Computed values

O_i in a-In-Ga-Zn-O (In:Ga:Zn = 2:1:3), at a site where it rests at charge 0 as a peroxide ion, with O bonded to Zn at 1.90 Å, Zn at 2.05 Å, and O bonded to Zn at 2.08 Å, Zn at 2.12 Å, In at 2.14 Å / HISS (remark: a learned potential made the glass; not checked against measurements, and a related check on crystals missed; a single hole may be bound too weakly; one site in one model) / Ec − ε(0/1-) 1.39 eV / Ec − ε(1-/2-) 1.43 eV / ε(0/1-) − Ev 1.78 eV / ε(1-/2-) − Ev 1.73 eV
bond cleavage in isolated V(SH)₂⁻ giving V(SH)⁻ + SH / ωB97M-V//ωB97X-D3(BJ) (remark: not checked against measurements) / energy change on dissociation at 0 K 3.99 eV
deposition of TiSi(s) from TiCl₄(g) and 3 SiH₂Cl₂(g), releasing 2 SiCl₂(g) and 6 HCl(g) / RPBE//rev-vdW-DF2 (remark: this method missed its lab check, putting depositions too far uphill) / reaction energy from total electronic energies 7.29 eV / reaction free energy at 200 °C with each gas at 1 bar 4.56 eV / reaction free energy at 300 °C with each gas at 1 bar 4.03 eV / reaction free energy at 400 °C with each gas at 1 bar 3.50 eV
sphalerite-type Al₀.₆₇Sc₀.₃₃N with Y occupying 12.5% of the cation sublattice, zero pressure, one Al₂₆Sc₁₆Y₆N₄₈ SQS / LDA (remark: not checked against measurements) / cell parameter a 4.596 Å
clean TiN(100) surface, isopropoxodimethylaluminium adsorbed, 1.16 nm² supercell / r²SCAN+rVV10 / shortest aluminum–nitrogen distance, from the molecule to the surface 1.91 Å / shortest oxygen–titanium distance, from the molecule to the surface 2.10 Å / maximum Al-O bond elongation upon adsorption 6 % / net Bader charge of the adsorbed molecule 0.00 e
amorphous In-Ga oxide (In:Ga = 1:1), Ga atom (bonded to 4 O; 3.72 Å from the defect) at an O vacancy (charge 0; the missing O was bonded to 1 In and 2 Ga; nearest metals Ga at 1.6 Å, In at 2.2 Å, Ga at 3.1 Å, Ga at 3.7 Å and In at 3.8 Å) / LAK on r²SCAN geometries (remark: such values missed their lab check; a learned potential made the glass) / C_Q (e²qQ/h) of ⁷¹Ga -22.7 MHz
bare (110) face of tungsten, reaction Hf(NMe2)4 → Hf(NMe2)3* + NMe2* (Hf(NMe2)4 = tetrakis(dimethylamido)hafnium) at a full inhibitor layer of methanesulfonic acid (bound by MeSO3H → CH3SO3* + ½ H2; 6.1 per nm²), less one molecule per cell,, 1.48 nm² supercell / r²SCAN+rVV10 (remark: not checked against measurements; a lower path may exist; from a constrained structure, not a true saddle; its electronic state is in doubt; the inhibitors move aside, over an unknown barrier) / reaction barrier from the adsorbed state 3.47 eV
amorphous SiO2 with 4.1 OH per nm², Al atom (in CH3Al; bonded to C, and to 2 O of the surface) of the adsorbed product of the step O-H* + O-AlMe2* → (O)2AlMe* + CH4 (earlier: AlMe3 monomer binds at O-H and loses Me as CH4), coverage 0.69 per nm² / r²SCAN ΔSCF on r²SCAN+rVV10 geometries (remark: its lab check passed, but had no case like this; one small patch, and a learned potential made the glass; the surface is metastable, as it has a lower form; its calibration, in a metal, may not carry over; the product may have lower forms) / aluminum 2p3/2 ionisation energy referred to the adsorbate-free surface's vacuum level after calibration against a single measured line 80.76 eV
4H-SiC, (Mg_Si + V_C) complex, 4H polytype, charge +1, spin 1/2, on the hexagonal site of Si and the quasi-cubic site of C, about C1 symmetry, nucleus: C with 4 Si at 1.88 to 1.89 Å, 2.91 Å from the atom with the most spin, the 2nd highest in isotropic coupling's size of 3 such / r²SCAN on HSE06 geometries (remark: in a test radical the isotropic part was over 25% off the all-electron value) / ¹³C Fermi contact term a 14.2 MHz / dipolar part of the ¹³C hyperfine interaction, (A∥ − A_iso)/2 5.21 MHz
a free-standing (111) film of 5 cation layers cut from polar orthorhombic (Pca21) ZrO2, polar axis c, 1×2 cell, with 3 × (F⁻ added on the positive face and O replaced by F on the negative face) per 92 Å² cell / LDA on r²SCAN+rVV10 geometries (remark: not checked against measurements; includes the effect of the field from its faces' net charge) / surface excess energy per unit area, averaged over the top and bottom surfaces and referenced to the crystal and free HF and H₂O at 0 K 0.735 J/m² / ΔE vs. bulk m-phase (P21/c) and free HF and H₂O at 0 K 250.0 meV per cation / energy of reaction of HF with the clean slab to give surface charges and H₂O, per charge pair (negative if downhill) -3.043 eV
Ge, point defect Alᵢ, defects of charge +1 at 1 × 10²⁰ cm⁻³, no scattering by free electrons or holes / HSE06 (partly with r²SCAN force constants) + T-matrix and Boltzmann transport (remark: the same calculation in r2SCAN missed its lab check on dopants that give free carriers; from a small supercell, whose images affect the defect strongly) / avg. phonon-defect scattering rate (ΔIFC only, f = 0.5 THz) 0.018 ns⁻¹ / avg. phonon-defect scattering rate (ΔIFC only, f = 1 THz) 0.27 ns⁻¹ / avg. phonon-defect scattering rate (ΔIFC only, f = 1.5 THz) 2.2 ns⁻¹ / avg. phonon-defect scattering rate (ΔIFC only, f = 2 THz) 39 ns⁻¹ / avg. phonon-defect scattering rate (ΔIFC only, f = 3 THz) 40 ns⁻¹ / avg. phonon-defect scattering rate (ΔIFC only, f = 4 THz) 60 ns⁻¹
the gas-phase dissociative ionization e⁻ + HfPhCl3 → HfPhCl2 + Cl⁺ + 2 e⁻ / r²SCAN-D4//ωB97X-D3(BJ) (remark: not checked against measurements) / thermodynamic threshold (T = 0 K) 18.42 eV
LiTaO₃(112̄0) slab (R3c, no. 161), LiNbO3-type structure, 15.4 Å slab, relaxed in the 1×1 cell, a cut that shares one atomic plane's atoms between the two sides, with Li and Ta outermost on both sides / r2SCAN (remark: may depend on the slab's thickness; the slab may have begun to change phase, so it may depend on the thickness; on a k-mesh that may miss the band edges) / calculated slab bandgap with surface states 3.90 eV
gaseous RhH3, name: rhodium trihydride / PBE0-D3(BJ)//ωB97X-D3(BJ) (remark: not checked against measurements) / vertical ionization energy 9.34 eV / AIE (cation rearranges) 8.48 eV / electron affinity (vertical) 0.17 eV / adiabatic electron affinity 0.50 eV / vertical detachment energy of the anion 2.74 eV
bare (0001) face of ruthenium, reaction AlMe3 → C3H8Al* + H* (by C-H scission; AlMe3 = trimethylaluminium) at a full inhibitor layer of bis(dimethylamino)dimethylsilane (bound by SiMe2(NMe2)2 → SiC6H17N2* + ½ H2; 1.9 per nm²), lateral cell area 1.57 nm², under 10 Pa of gas / transition-state theory on r²SCAN+rVV10 (remark: not checked against measurements; an unconfirmed saddle; assumes that the H is carried off; other bonds change too; the inhibitors move aside, over an unknown barrier; with estimated vibrations) / log10(net TOF / s⁻¹) at 150 °C, without competing reactions 4.5 / log10(net TOF / s⁻¹) at 250 °C, without competing reactions 4.4 / log10(net TOF / s⁻¹) at 350 °C, without competing reactions 4.4
amorphous InGaZnO₄, O atom (bonded to 2 In, 1 Ga and 1 Zn; 3.30 Å from the defect) at an O vacancy holding one H (charge -1; as H on metal; the missing O was bonded to 1 Ga and 3 Zn; nearest metals Zn at 1.8 Å, Zn at 1.9 Å, Zn at 2.0 Å, Ga at 3.0 Å and In at 3.3 Å) / r2SCAN (remark: not checked against measurements; a learned potential made the glass; it may ionize in a larger cell; metals trap two of the electrons, and in HSE06 such forms are almost never as stable as charge +1; without the cell's charged background, about 0.2 eV higher per unit of positive charge; with the core hole its sign may differ) / initial-state ΔBE(O 1s) vs. the O mean in the defect-free film 0.13 eV / initial-state ΔBE(O 1s) vs. the same atom without the defect -0.38 eV
gas-phase dissociative electron attachment e⁻ + Ta(NtBu)H → Ta(NtBu)⁻ + H / ωB97M-V//ωB97X-D3(BJ) (remark: not checked against measurements; a ground state's spin is unsure; spin-contaminated; lacks the spin-orbit correction) / thermodynamic threshold (T = 0 K) 2.10 eV
acid dissociation [Ru(NH₂OH)(H₂O)₅]²⁺ ⇌ [Ru(NH₂OH)(OH)(H₂O)₄]⁺ + H⁺ in water, ligand, in any protonation state: hydroxylamine / PBE0-D3(BJ)/SMD//B3LYP-D4 with 12 explicit outer waters (remark: the same calculation in ωB97M-V/SMD missed its lab check; the method's mean absolute error on like measurements is 2.2 log units) / pKa (25 °C) 5.3
[Ti(C₆H₅O₂)(OH)(H₂O)₄]²⁺ complex in water, octahedral, singlet, ligand bound by 1 phenolic O, protonated at phenolic O; ligand, in any protonation state: catecholate / ωB97M-V/SMD//B3LYP-D4 with no outer waters / HOMO energy level (E_HOMO) -8.719 eV / LUMO level (possibly a diffuse orbital) -0.762 eV / continuum solvation free energy ΔG_solv -901.9 kJ/mol / electric dipole moment with respect to the center of mass 21.22 D
gas-phase reaction CH2CHCHCH2 → CH2CHCCH + H2 / r²SCAN+rVV10//PBE0-D3(BJ) (remark: not checked against measurements) / ΔHr(T = 298 K) 191.7 kJ/mol
normal spinel MgAl₂O₄, point defect Cu_Mg, μi = μi(pure element) for every species / r²SCAN with HSE06 band edges (remark: not checked against measurements) / defect formation energy with EF halfway between the VBM and CBM 5.17 eV / thermodynamically stable charge state at EF = E_VBM + Eg/2 0.00 e
Ir (Fm3̄m, no. 225), Se_Ir at the ISF on the (111) plane / PBEsol on r²SCAN geometries (remark: not checked against measurements; a lower structure may be missing) / E_seg at the site nearest the fault plane, negative for binding -0.358 eV
dissociation of TiF₄* into TiF₃* and F* on the Si-terminated C54 TiSi₂(111) surface precovered with 17.6 Ti atoms/nm², surface cell area 1.36 nm² / r²SCAN+rVV10//rev-vdW-DF2 (remark: the same calculation in rev-vdW-DF2 missed its lab check on clean surfaces' barriers; the saddle has no imaginary mode on a rigid slab) / ETS − E(gas-phase reactant) -4.82 eV
BH₂ → BH + H (gas phase) / r²SCAN-D4//ωB97X-D3(BJ) (remark: not checked against measurements) / bond dissociation energy at 0 K 3.92 eV